Within rev-vdW-DF2, the reaction Ir(CH2CH)(C2H4)(acac)* → Ir(CH2CH)(acac)* + C2H4* on Ir(100) (acac: acetylacetonate) (remark: DFT didn't follow the whole path) is found to have a breaking Ir-C bond distance at the TS of 2.13 Å, an abs(ν_imag) at the TS, rigid slab of 105 cm⁻¹, a net adsorbate charge at the transition state from Bader analysis of -0.32 e and a ZPE correction to Ea,fwd of -0.02 eV. Within rev-vdW-DF2, the reaction IrCl(CO)3* → IrCl(CO)2* + CO* on Si-terminated IrSi(011) (axes b < a < c) precovered with 7.6 CH3 per nm² (1.57 nm² cell) (remark: the layer rearranges into a higher form than its reference, and a lower one may exist) is found to have a breaking Ir-C bond distance at the TS of 2.54 Å, an abs(ν_imag) at the TS, rigid slab of 88 cm⁻¹, a net adsorbate charge at the transition state from Bader analysis of -1.11 e and a ZPE correction to Ea,fwd of -0.01 eV.